| Compound | Space group | Case | Functional | Remark | Result |
|---|---|---|---|---|---|
| Ta2ZrS2Se4 | P3m1 | - | HSE03 | - | DOS within ~0.2 eV of E_F 0.482 states/eV per atom |
| Ta3NbRu4 | I4/mmm | +1.6% uniaxial deformation along [110], cell otherwise fixed | revTPSS | - | DOS within ~0.2 eV of E_F 0.852 states/eV per atom |
| Ti3MoRu2 | P4/mmm | - | PBEsol | - | DOS within ~0.2 eV of E_F 0.660 states/eV per atom; VRH shear modulus G 87.97 GPa; aggregate Young's modulus Y (VRH) 232.4 GPa; elastic stiffness c11 358.7 GPa; elastic stiffness c12 160.4 GPa; elastic stiffness c13 134.4 GPa |
| C11b niobium disilicide | - | +4.5% shear deformation between [100] and [001] | HSE03 | - | DOS within ~0.2 eV of E_F 0.262 states/eV per atom; average electron speed at the Fermi level 7.987 10⁵ m/s |
| ScTaFeGe2 | C2/m | - | r²SCAN+rVV10 | - | DOS within ~0.2 eV of E_F 0.358 states/eV per atom |
| MoTiSe2Te2 | P3m1 | under an applied pressure of 1.5 GPa | rMS-RPBEl | - | DOS within ~0.2 eV of E_F 0.399 states/eV per atom |
| SrAgSb | P-6m2 | in the unit cell of BaAgSb | WC | - | DOS within ~0.2 eV of E_F 0.165 states/eV per atom |
| LiMgCoPb | F-43m | - | LDA+SOC | - | DOS within ~0.2 eV of E_F 0.710 states/eV per atom |
| Fe2Co | P-3m1 | under biaxial strain of +2.4% in the (0001) plane, other dimensions fixed | HSE12s | - | DOS within ~0.2 eV of E_F 0.367 states/eV per atom; spin polarization near E_F -45.11 %; maximum site-projected spin moment 3.224 μ_B |
| Ru2Te | P63/mmc | - | MS0 | - | DOS within ~0.2 eV of E_F 0.886 states/eV per atom |
| WNbPt2 | Cmmm | - | BLYP | - | DOS within ~0.2 eV of E_F 0.812 states/eV per atom; average electron speed at the Fermi level 3.908 10⁵ m/s |
| Ti2NiLi5 | I4/mmm | - | r²SCAN-L | - | DOS within ~0.2 eV of E_F 0.771 states/eV per atom |
| ruthenium(III) iodide | P-31m | - | PBEsol+SOC | - | DOS within ~0.2 eV of E_F 1.106 states/eV per atom; maximum site-projected spin moment 0.000 μ_B |
| Au3TaTe4 | P-42m | under biaxial strain of +2% in the (001) plane, other dimensions fixed | r²SCAN-L | - | DOS within ~0.2 eV of E_F 0.092 states/eV per atom |
| Sc3TaCo4 | P4/mmm | under biaxial strain of +2% in the (001) plane | TPSS | - | DOS within ~0.2 eV of E_F 0.993 states/eV per atom |
| Nb5Ni2 | I4/mmm | - | HSEsol | - | DOS within ~0.2 eV of E_F 0.774 states/eV per atom |
| LaBiS | P4/nmm | under biaxial strain of -0.8% in the (001) plane | HSE06 | doubtful: the k-mesh, or the interpolation on it, may be too coarse | DOS within ~0.2 eV of E_F 0.072 states/eV per atom |
| Zr3AlN | Cmcm | - | r2SCAN | - | DOS within ~0.2 eV of E_F 0.525 states/eV per atom |
| PdLi8 | I4/mmm | - | r2SCAN | - | DOS within ~0.2 eV of E_F 0.364 states/eV per atom |
| SnSTe | P21/m | - | LAK | - | DOS within ~0.2 eV of E_F 0.140 states/eV per atom |
| CaPb3 | Pm-3m | - | r2SCAN | doubtful | DOS within ~0.2 eV of E_F 0.479 states/eV per atom; average electron speed at the Fermi level 4.922 10⁵ m/s |
| SrRhO3 | P63/mmc | - | PBEsol | - | DOS within ~0.2 eV of E_F 0.458 states/eV per atom |
| Ca2NiCd3Ga4 | P-4m2 | - | OFR2 | doubtful | DOS within ~0.2 eV of E_F 0.456 states/eV per atom |
| TiCo2Si6 | P-3m1 | - | HSE06 | - | DOS within ~0.2 eV of E_F 0.255 states/eV per atom |